{"compound": "monoclinic Na₂BeGeO₄", "space_group": "No. 7", "method": "DFT-r2SCAN", "formation energy [eV/atom]": -2.20}